First-principles data

Formula	Space group	Method	Result
YAsS	No. 139	DFT-r2SCAN	reflectance (450 nm) 26 %; reflectance (550 nm) 41 %; reflectance (633 nm) 58 %; reflectance (650 nm) 60 %
ZnVTeO<sub>6</sub>	No. 15	DFT-HSE06	calculated band gap 2.75 eV
Chevrel phase HoMo<sub>6</sub>S<sub>8</sub>	-	DFT-r2SCAN	mean Bader basin volume (Ho) 16.2 Å³; mean Bader basin volume (Mo) 13.2 Å³; mean Bader basin volume (S) 22.0 Å³
ScCrZn<sub>4</sub>	No. 216	DFT-r2SCAN	interband ε2 (0.5 eV) 33; interband ε2 (0.75 eV) 26; interband ε2 (1 eV) 20; interband ε2 (1.25 eV) 24; interband ε2 (1.5 eV) 32; interband ε2 (2 eV) 31
MnRh<sub>5</sub>S	No. 123	DFT-r2SCAN	site moments (Mn) 3.84 μB; site moments (S) -0.04 μB
ZrPd<sub>2</sub>Au<sub>6</sub>	No. 12	DFT-r2SCAN	elastic constant (C44) 58.0 GPa; elastic constant (C55) 44.1 GPa; elastic constant (C66) 45.9 GPa; elastic constant (C15) 0.4 GPa; elastic constant (C25) 1.8 GPa; elastic constant (C35) 3.9 GPa
SrIrInGa	No. 160	DFT-r2SCAN	plasma frequency 3.83 eV; rms Fermi velocity 6.39 ×10⁵ m/s; resistivity times mean free path 24.9 ×10⁻¹⁶ Ω m²; lowest plasma frequency 1.99 eV; highest plasma frequency 4.47 eV; resistivity times mean free path along best axis 18.8 ×10⁻¹⁶ Ω m²
Ti4IrPd3	P4/mmm	DFT-r2SCAN	nearest neighbours (Ti–Ir) 2.68 Å; nearest neighbours (Ti–Pd) 2.77 Å